Calculated properties

polar orthorhombic ZrO2 with Ce substituting for 12.5% of the cations, (001) layer biaxially strained by +2%, one Zr28Ce4O64 quasirandom cell, no configurational averaging by r2SCAN+rVV10 → mean Bader charge of Ce 2.42 e